First-principles data

| formula | symmetry | functional | remark | highest zone-center phonon [cm-1] |
|---|---|---|---|---|
| BaCaAs2 | P-6m2 | PET-OMAD-S (machine-learned potential) | without LO-TO splitting | 217 |
| Ta5Nb4Ru | P4/mmm | DFT (PBEsol) | without LO-TO splitting | 228 |
| B2NP | P-4m2 | BEEF-vdW | without LO-TO splitting | 965 |
| RuRh2Co | P4/mmm | r2SCAN meta-GGA | doubtful; without LO-TO splitting | 248 |
| Pt2ZnGe2 | P-3m1 | DFT (PBEsol) | without LO-TO splitting | 207 |
| IrPTe | Pca21 | DFT (PBEsol) | without LO-TO splitting | 399 |
| Ba2Pt3Zn6 | P-62m | DFT (PBEsol) | without LO-TO splitting | 210 |
| TaNi5 | C2/m | EAM (force field) | without LO-TO splitting | 300 |
| VMnCoSi | F-43m | PET-OMat-S (machine-learned potential) | without LO-TO splitting | 331 |
| CaCdI4 | C2/m | PET-OMAD-S+D3(BJ) (machine-learned potential) | without LO-TO splitting | 214 |
| Li2IrCl6 | R-3 | rVV10 | without LO-TO splitting | 320 |
| SrIrZn2 | P63/mmc | DFT (PBEsol) | without LO-TO splitting | 205 |